[r2SCAN+U] Na2NiAlF7 [Imma]: m_h* (∥ a) = 1.9 m0
[r2SCAN+U] brownmillerite (C4AF): hole effective mass along the c axis = 0.40 m0, hole mass along the b-axis = 0.57 m0
[r2SCAN] BaCaZr2O6 [Cmmm]: hole effective mass along the c axis = 1.1 m0, hole mass along the b-axis = 1.4 m0, m_h* (∥ a) = 5.8 m0
[r2SCAN] Sr3Y2O6 [I4/mmm]: m* of holes parallel to the (001) plane = 0.99 m0
[r2SCAN] CuAuAl2S4 [I-42m]: m* of holes parallel to the (001) plane = 1.3 m0, hole effective mass along the c axis = 1.0 m0
[r2SCAN+rVV10] HfSnF6 [P2/c]: hole eff. mass (12° from bc-plane normal) = 1.1 m0, hole mass 12° off the c-axis = 2.1 m0, hole mass along the b-axis = 2.9 m0
[r2SCAN+rVV10] C9H17NO2 [P-1]: m_h* (4° from b) = 5.6 m0, hole eff. mass (26° from [10−1]) = 24 m0
[r2SCAN+U] Mn3FeSn2(PO4)6 [P1]: hole eff. mass (21° from [1−1−1]) = 2.0 m0, hole eff. mass (20° from [11−1]) = 4.4 m0, hole eff. mass (4° from [101]) = 7.9 m0
[r2SCAN] RaTc2O8 [C2/m]: effective hole mass along a direction 3° from the a axis = 1.7 m0, hole effective mass at 3 degrees from the direction perpendicular to the ab plane = 4.6 m0, hole mass along the b-axis = 32 m0
[r2SCAN+U] AlTi2O5 [Cmcm]: hole effective mass along the c axis = 0.64 m0, hole mass along the b-axis = 3.3 m0, m_h* (∥ a) = 13 m0
[r2SCAN] La4PdO7 [C2/m]: hole mass along the b-axis = 0.94 m0, hole effective mass along the c axis = 4.5 m0
[r2SCAN] KAcTiO4 [P4/nmm]: m* of holes parallel to the (001) plane = 5.3 m0
[r2SCAN+rVV10] C12H12BrPS [P-1]: effective hole mass along a direction 11° from the a axis = 5.1 m0, hole eff. mass (6° from [01−1]) = 8.8 m0, hole effective mass at 27° from the normal to the ac plane = 17 m0
[r2SCAN+rVV10] MnScInSe3 [P2_1/m]: m_h* (⊥ bc plane) = 0.72 m0, hole mass along the b-axis = 1.0 m0, hole effective mass along the c axis = 2.0 m0
[r2SCAN+rVV10] AcMgGeBr [R-3m]: m* of holes parallel to the (001) plane = 1.7 m0, hole effective mass along the c axis = 20 m0
[r2SCAN] Ba2AgSbO6 [I4/m]: m* of holes parallel to the (001) plane = 3.7 m0, hole effective mass along the c axis = 3.1 m0
[r2SCAN] LaVN3 [P1]: m_h* (6° from b) = 2.0 m0, hole eff. mass (14° from [101]) = 3.4 m0, hole eff. mass (19° from bc-plane normal) = 5.2 m0
[r2SCAN] Pm2GaSbO7 [Imma]: m_h* (∥ a) = 2.1 m0, hole mass along the b-axis = 3.2 m0, hole effective mass along the c axis = 6.6 m0
[r2SCAN+rVV10] Ba2SrCaSb2O [Immm]: m_h* (∥ a) = 0.11 m0, hole mass along the b-axis = 0.49 m0, hole effective mass along the c axis = 3.1 m0
[r2SCAN+U] Nd2MgFeO6 [P2_1/c]: hole mass along the b-axis = 12 m0, effective hole mass along a direction 3° from the a axis = 15 m0, hole effective mass at 3 degrees from the direction perpendicular to the ab plane = 40 m0
[r2SCAN+rVV10] RbNdS2 [R-3m]: m* of holes parallel to the (001) plane = 0.68 m0, hole effective mass along the c axis = 3.8 m0
[r2SCAN+U+rVV10] Cs4Mn3Cl10 [I4/mmm]: m* of holes parallel to the (001) plane = 6.7 m0, hole effective mass along the c axis = 4.5 m0
[r2SCAN+U+rVV10] RbCuMn2Cl8 [P-3]: m* of holes parallel to the (001) plane = 2.2 m0, hole effective mass along the c axis = 6.1 m0
[r2SCAN] Ca3HfSi2O9 [P21/c]: hole eff. mass (23° from bc-plane normal) = 3.0 m0, hole eff. mass (12° from [10−1]) = 9.3 m0, hole mass along the b-axis = 9.4 m0
[r2SCAN] B2AsP [P-4m2]: m* of holes parallel to the (001) plane = 0.31 m0, hole effective mass along the c axis = 0.30 m0
[r2SCAN] BaTcF6 [R-3]: m* of holes parallel to the (001) plane = 17 m0, hole effective mass along the c axis = 19 m0
[r2SCAN+rVV10] C12H8Br2N4Ni [Fdd2]: hole effective mass along the c axis = 0.40 m0
[r2SCAN+U] Tl2VF5 [C2/c]: hole eff. mass (13° from bc-plane normal) = 13 m0, hole mass along the b-axis = 28 m0, hole mass 13° off the c-axis = 40 m0
[r2SCAN+rVV10] RbNaTe [P4/nmm]: m* of holes parallel to the (001) plane = 1.1 m0, hole effective mass along the c axis = 23 m0
[r2SCAN] Ca3Al3NbSi2O14 [P321]: m* of holes parallel to the (001) plane = 12 m0, hole effective mass along the c axis = 2.6 m0
[r2SCAN] low-temperature monoclinic BaBiO3 [P21/c]: hole mass along the b-axis = 0.49 m0, effective hole mass along a direction 2° from the a axis = 0.52 m0, hole effective mass at 2 degrees from the direction perpendicular to the ab plane = 2.2 m0
[r2SCAN+rVV10] K2AcPuTe4 [P2/m]: hole mass along the b-axis = 0.93 m0, effective hole mass along a direction 4° from the a axis = 2.6 m0, hole effective mass at 4 degrees from the direction perpendicular to the ab plane = 14 m0